DFT results

Crystal & Space group & Theory & Remark & Result & experiment \\
\hline
In2GaBP3Sb & Amm2 & DFT (PBEsol) & - & shear modulus (Hill average) 41.03 GPa; Young's modulus (Hill average) 104.1 GPa; highest zone-centre vibration of the computed cell 590.7 cm⁻¹; energy of mixing from In3BP3Sb and Ga3BP3Sb in the Amm2 structure 28.03 meV/atom; Poisson's ratio (Hill average) 0.269; Vickers hardness (empirical estimate) 6.195 GPa & - \\
Cs2RbKClF3 & #6 & DFT (PBEsol) & - & shear modulus (Hill average) 6.71 GPa; Young's modulus (Hill average) 17.05 GPa; highest zone-centre vibration of the computed cell 210.9 cm⁻¹; energy of mixing from Cs2RbKF4 and Cs2RbKCl4 in the P2/m structure 43.60 meV/atom; Poisson's ratio (Hill average) 0.270; longitudinal speed of sound in a polycrystal 2.423 km/s & - \\
Zr2S3Se & #156 & GFN1-xTB (tight binding) & doubtful: it relaxed to a cell whose proportions differ from the given one's by over 8% & shear modulus (Hill average) 18.24 GPa; Young's modulus (Hill average) 48.94 GPa; elastic constant C11 110.1 GPa; elastic constant C12 51.29 GPa; elastic constant C13 23.04 GPa & - \\
chalcopyrite copper thiogallate & #122 & DFT (PBEsol) & - & shear modulus (Hill average) 38.01 GPa; Young's modulus (Hill average) 99.58 GPa; elastic constant C11 118.3 GPa; elastic constant C12 71.31 GPa; elastic constant C13 72.05 GPa; elastic constant C33 119.4 GPa & - \\
GeTiO4 & P2/c & DFT (r2SCAN) & - & shear modulus (Hill average) 121.4 GPa; Young's modulus (Hill average) 313.0 GPa; Poisson's ratio (Hill average) 0.289; longitudinal speed of sound in a polycrystal 8.828 km/s; transverse speed of sound in a polycrystal 4.811 km/s & - \\
Pb4SeS2Te & #65 & DFT (PBEsol) & - & shear modulus (Hill average) 29.50 GPa; Young's modulus (Hill average) 74.77 GPa; highest zone-centre vibration of the computed cell 191.7 cm⁻¹; Poisson's ratio (Hill average) 0.267; longitudinal speed of sound in a polycrystal 3.397 km/s; transverse speed of sound in a polycrystal 1.915 km/s & - \\
Pt2PdB & #74 & PET-MAD-S 1.6 (machine-learned potential) & - & shear modulus (Hill average) 41.96 GPa; Young's modulus (Hill average) 116.3 GPa; Poisson's ratio (Hill average) 0.386; longitudinal speed of sound in a polycrystal 3.804 km/s; transverse speed of sound in a polycrystal 1.642 km/s; elastic Debye temperature 231.7 K & - \\
Pt7Ga & #225 & DFT (PBEsol) & - & shear modulus (Hill average) 70.14 GPa; Young's modulus (Hill average) 193.6 GPa; elastic constant C11 341.2 GPa; elastic constant C12 231.8 GPa; elastic constant C44 82.85 GPa; Poisson's ratio (Hill average) 0.380 & - \\
WTiRu6 & #187 & PET-MAD-S 1.6 (machine-learned potential) & - & shear modulus (Hill average) 81.00 GPa; Young's modulus (Hill average) 218.7 GPa; elastic constant C11 336.1 GPa; elastic constant C12 212.1 GPa; elastic constant C13 160.5 GPa; elastic constant C33 452.1 GPa & - \\
BaZnGaSn2 & #119 & PET-MAD-S 1.6 (machine-learned potential) & - & shear modulus (Hill average) 10.79 GPa; Young's modulus (Hill average) 29.81 GPa; elastic constant C11 49.15 GPa; elastic constant C12 46.15 GPa; elastic constant C13 31.94 GPa; elastic constant C33 59.90 GPa & - \\
KRbBi2S4 & C2 & PET-OMAD-S (machine-learned potential) & - & shear modulus (Hill average) 8.86 GPa; Young's modulus (Hill average) 22.79 GPa; Poisson's ratio (Hill average) 0.286; longitudinal speed of sound in a polycrystal 2.539 km/s; transverse speed of sound in a polycrystal 1.390 km/s; elastic Debye temperature 147.9 K & - \\
Hg2SnGeP4 & #82 & DFT (PBEsol) & - & shear modulus (Hill average) 33.96 GPa; Young's modulus (Hill average) 87.76 GPa; elastic constant C11 100.8 GPa; elastic constant C12 54.74 GPa; elastic constant C13 56.08 GPa; elastic constant C33 97.66 GPa & - \\
HfGeSe4 & #88 & SevenNet-l3i5 (machine-learned potential) & - & shear modulus (Hill average) 22.11 GPa; Young's modulus (Hill average) 60.11 GPa; elastic constant C11 102.8 GPa; elastic constant C12 59.91 GPa; elastic constant C13 52.29 GPa; elastic constant C33 106.1 GPa & - \\
Sc3AgAl3Ge2 & P-62m & PET-OMAD-S (machine-learned potential) & - & shear modulus (Hill average) 42.87 GPa; Young's modulus (Hill average) 111.3 GPa; elastic constant C11 135.1 GPa; elastic constant C12 71.41 GPa; elastic constant C13 65.66 GPa; elastic constant C33 154.4 GPa & - \\
BaSrHf3S8 & #8 & DFT (PBEsol) & - & shear modulus (Hill average) 17.77 GPa; Young's modulus (Hill average) 48.03 GPa; highest zone-centre vibration of the computed cell 351.7 cm⁻¹; energy of mixing from Sr2Hf3S8 and Ba2Hf3S8 in the C2/m structure 3.318 meV/atom; Poisson's ratio (Hill average) 0.351; longitudinal speed of sound in a polycrystal 3.907 km/s & - \\
LaWO4 & #65 & DFT (r2SCAN) & - & shear modulus (Hill average) 51.82 GPa; Young's modulus (Hill average) 141.4 GPa; Poisson's ratio (Hill average) 0.364; longitudinal speed of sound in a polycrystal 5.727 km/s; transverse speed of sound in a polycrystal 2.645 km/s; elastic Debye temperature 364.2 K & - \\
Al2AsSb & #160 & PET-MAD-S 1.6 (machine-learned potential) & - & shear modulus (Hill average) 32.01 GPa; Young's modulus (Hill average) 81.07 GPa; elastic constant C11 103.4 GPa; elastic constant C12 35.56 GPa; elastic constant C13 31.05 GPa; elastic constant C33 118.4 GPa & - \\
B5N3PAs & #44 & GFN1-xTB (tight binding) & - & shear modulus (Hill average) 204.6 GPa; Young's modulus (Hill average) 486.4 GPa; Poisson's ratio (Hill average) 0.189; Vickers hardness (empirical estimate) 30.89 GPa; longitudinal speed of sound in a polycrystal 11.54 km/s & - \\
WNi2Al3 & P4/mmm & PET-OMat-S (machine-learned potential) & - & shear modulus (Hill average) 66.42 GPa; Young's modulus (Hill average) 176.6 GPa; elastic constant C11 260.7 GPa; elastic constant C12 112.8 GPa; elastic constant C13 157.8 GPa; elastic constant C33 183.9 GPa & - \\
zircon-type lutetium vanadate & #141 & DFT (r2SCAN) & - & shear modulus (Hill average) 56.84 GPa; Young's modulus (Hill average) 151.6 GPa; elastic constant C11 276.7 GPa; elastic constant C12 57.98 GPa; elastic constant C13 94.91 GPa; elastic constant C33 328.6 GPa & - \\
In5AlN5As & #156 & PET-OMAD-S (machine-learned potential) & - & shear modulus (Hill average) 27.41 GPa; Young's modulus (Hill average) 76.09 GPa; elastic constant C11 156.4 GPa; elastic constant C12 89.46 GPa; elastic constant C13 83.97 GPa; elastic constant C33 195.5 GPa & - \\
NaCl-type silver monoiodide & - & PET-OMAD-S (machine-learned potential) & - & shear modulus (Hill average) 12.38 GPa; Young's modulus (Hill average) 33.86 GPa; elastic constant C11 69.24 GPa; elastic constant C12 29.20 GPa; elastic constant C44 8.88 GPa; highest zone-centre vibration of the computed cell 108.9 cm⁻¹ & AgI (wurtzite, P63mc): shear modulus 4.39 GPa (298 K, Hill average of measured single-crystal constants, ultrasonic pulse); AgI (β, P63mc): Young's modulus 12 GPa \\
Zr3Nb3N4 & #155 & PET-OMAD-S (machine-learned potential) & - & shear modulus (Hill average) 116.4 GPa; Young's modulus (Hill average) 295.5 GPa; elastic constant C11 364.2 GPa; elastic constant C12 122.7 GPa; elastic constant C13 144.8 GPa; elastic constant C33 368.4 GPa & - \\
K2CdZrO4 & I-4 & DFT (PBEsol) & - & shear modulus (Hill average) 11.45 GPa; Young's modulus (Hill average) 31.26 GPa; elastic constant C11 90.50 GPa; elastic constant C12 36.99 GPa; elastic constant C13 41.14 GPa & - \\
AgMg2GaTe4 & #121 & PET-OMat-S (machine-learned potential) & - & shear modulus (Hill average) 14.49 GPa; Young's modulus (Hill average) 38.39 GPa; elastic constant C11 49.02 GPa; elastic constant C12 30.88 GPa; elastic constant C13 30.32 GPa; elastic constant C33 47.72 GPa & - \\
K5AuAs2 & #166 & MACE-MPA-0+D3(BJ) (machine-learned potential) & - & shear modulus (Hill average) 8.35 GPa; Young's modulus (Hill average) 22.32 GPa; elastic constant C11 40.37 GPa; elastic constant C12 20.11 GPa; elastic constant C13 7.69 GPa; elastic constant C33 52.78 GPa & - \\
Mg5S4Te & #82 & SevenNet-l3i5 (machine-learned potential) & - & shear modulus (Hill average) 18.07 GPa; Young's modulus (Hill average) 48.34 GPa; elastic constant C11 69.39 GPa; elastic constant C12 37.24 GPa; elastic constant C13 42.09 GPa; elastic constant C33 64.86 GPa & - \\
HgZn5Te6 & #21 & PET-MAD-S 1.6 (machine-learned potential) & - & shear modulus (Hill average) 21.44 GPa; Young's modulus (Hill average) 55.61 GPa; Poisson's ratio (Hill average) 0.297; longitudinal speed of sound in a polycrystal 3.502 km/s; transverse speed of sound in a polycrystal 1.883 km/s; elastic Debye temperature 202.4 K & - \\
Rb2IBrF2 & Cmcm & PET-MAD-S 1.6 (machine-learned potential) & - & shear modulus (Hill average) 8.44 GPa; Young's modulus (Hill average) 22.40 GPa; highest zone-centre vibration of the computed cell 282.1 cm⁻¹; energy of mixing from RbBrF and RbIF in the I4/mmm structure -15.45 meV/atom; Poisson's ratio (Hill average) 0.327; longitudinal speed of sound in a polycrystal 2.845 km/s & - \\
V2Au & #12 & PET-OMat-S (machine-learned potential) & - & shear modulus (Hill average) 54.48 GPa; Young's modulus (Hill average) 146.4 GPa; Poisson's ratio (Hill average) 0.344; longitudinal speed of sound in a polycrystal 4.536 km/s; transverse speed of sound in a polycrystal 2.214 km/s; elastic Debye temperature 301.1 K & - \\
BAl3P3As & #156 & GFN1-xTB (tight binding) & - & shear modulus (Hill average) 35.32 GPa; Young's modulus (Hill average) 93.00 GPa; elastic constant C11 130.0 GPa; elastic constant C12 68.29 GPa; elastic constant C13 45.69 GPa; elastic constant C33 182.8 GPa & - \\
Ba3LaO4 & #139 & MACE-MPA-0 (machine-learned potential) & - & shear modulus (Hill average) 32.02 GPa; Young's modulus (Hill average) 81.69 GPa; elastic constant C11 93.98 GPa; elastic constant C12 40.62 GPa; elastic constant C13 45.13 GPa; elastic constant C33 96.90 GPa & - \\